{"formula": "Ti(OiPr)4 adsorbed on bare rutile TiO2(110)", "case": "non-dissociative adsorption, θ = 0.65 nm⁻²", "xc": "r2SCAN+rVV10", "remark": "not checked against measurements; depends on the slab's thickness; at best metastable, as a reacted form is lower in r2SCAN+rVV10", "E_ads (negative for stable adsorption) [eV]": -2.67}
{"formula": "atomic Cl adsorbed on Si-terminated MnP-type RhSi(011) (axes b < a < c) precovered with 8.8 Cl per nm²", "case": "cell cross-section 1.58 nm^2", "xc": "optB88-vdW//rev-vdW-DF2", "remark": "the same calculation in rev-vdW-DF2 missed its lab check on clean surfaces", "adsorption energy (negative values indicate binding) [eV]": -2.68, "change in adsorption energy relative to the clean surface (positive = weaker binding) [eV]": 0.95}